Simulation summary

Ga2AlAs3 in I-4m2 by DFT (LDA) → electron effective mass 0.06 electron masses
cubic boron nitride, +1% biaxial strain in the (001) plane by non-SCC DFTB (tight binding) → electron effective mass 0.56 electron masses